Calculated properties

r²SCAN+D3(BJ) run on C32H30O8S2 (P-1, no. 2), under 2 GPa pressure (remark: doubtful) finished: electron band mass = 3.67 m_0
r²SCAN-L run on BaIn2B2O7 (Cmcm, no. 63) finished: electron band mass = 0.46 m_0
r2SCAN run on ordered Mg2Sn0.5Si0.5O4 (P3m1, no. 156), uniaxial strain ε = -1% along [1-100] finished: electron band mass = 0.45 m_0
TM run on NaCu2VS4 (sodium copper vanadium sulfide) (P-42m, no. 111), uniaxial strain ε = -1.2% along [110] (remark: doubtful) finished: electron band mass = 3.11 m_0
mBJ run on Mg3Se2S (Pm, no. 6) finished: electron band mass = 0.29 m_0
HSEsol run on beta-WO3 (Pbcn, no. 60), biaxial ε∥ = -2%, (001) plane (remark: doubtful) finished: electron band mass = 0.38 m_0; vs measured: unstrained WO3 (P21/c): electron mass = 0.9 m_e (298 K, approximate value)
LDA run on Ca4HgTe4S (Immm, no. 71) finished: electron band mass = 0.73 m_0
mBJ run on Rb2PdH6 (rubidium palladium hydride) (Fm-3m, no. 225), biaxial ε∥ = +0.5%, (001) plane (remark: doubtful) finished: electron band mass = 1.11 m_0
PBEsol run on AuPbSeF (P4/nmm, no. 129), in the unit cell of AgPbSeF (remark: doubtful) finished: electron band mass = 0.32 m_0
r2SCAN run on Mg3Be2Se4Te (R3m) finished: electron band mass = 0.22 m_0
r2SCAN run on Ba4PI5 (Immm, no. 71) (remark: doubtful) finished: electron band mass = 0.53 m_0
HSE06+D3(BJ) run on CBr3F (Pnma, no. 62), under 6 GPa pressure (remark: doubtful) finished: electron band mass = 2.93 m_0
HSE06+D3 run on YbOCl (R-3m, no. 166) finished: electron band mass = 1.22 m_0
r2SCAN run on Be3Zn4S5Se2 (R3m), +4.5% shear strain between [1-100] and [0001] finished: electron band mass = 0.27 m_0
r2SCAN run on HfTi2Pt4Sb4 (Ama2) finished: electron band mass = 0.63 m_0
PBEsol run on Na2PtC6N6 (P-31m, no. 162) finished: electron band mass = 3.02 m_0
PBEsol run on Tl2YBiS4 (thallium yttrium bismuth sulfide) (P2/m, no. 10) finished: electron band mass = 0.23 m_0
rev-vdW-DF2 run on Ga5Al3Se5S3 (P3m1), at 3 GPa finished: electron band mass = 0.45 m_0
revTPSS run on TiSiO4 (I41/a), +4.5% uniaxial strain along [110] (remark: doubtful) finished: electron band mass = 3.62 m_0
HSE06+D3 run on Zr2SnS6 (zirconium tin sulfide) (P-3m1, no. 164), biaxial ε∥ = -3.6%, (0001) plane finished: electron band mass = 0.51 m_0
rev-vdW-DF2 run on WOBrCl3 (P1, no. 1) finished: electron band mass = 1.56 m_0
rVV10 run on La2CCl2 (P-3m1, no. 164) finished: electron band mass = 0.54 m_0
PBEsol run on Ca4NiS6 (calcium nickel sulfide) (R-3c, no. 167) (remark: doubtful: the gap is so narrow that the bands may be inverted) finished: electron band mass = 0.37 m_0
MS2 run on Na2ZnSiSe4 (I-4) finished: electron band mass = 0.25 m_0
r2SCAN run on MgTa2O6 (P42/mnm) finished: electron band mass = 1.55 m_0
PBEsol run on YAB (YAl3B4O12) (R32), at 12 GPa finished: electron band mass = 1.72 m_0
WC run on Nb2MoO8 (niobium molybdenum oxide) (Cmm2, no. 35) finished: electron band mass = 1.15 m_0
r2SCAN run on C22H24S2 (P-1, no. 2) (remark: doubtful) finished: electron band mass = 4.44 m_0
r2SCAN run on La2Zr2O7 (P21) finished: electron band mass = 2.20 m_0
PBEsol+D3(BJ) run on Ge2N2O (Imm2, no. 44), +2% biaxial strain in (100), no Poisson relaxation finished: electron band mass = 0.33 m_0
r2SCAN run on cristobalite-type GeO2 (P4_12_12, no. 92), uniaxial strain ε = -1.6% along [110] finished: electron band mass = 0.44 m_0
GLLB-SC run on ordered Cd0.25Hg0.25Zn0.5Te (Cm, no. 8) finished: electron band mass = 0.06 m_0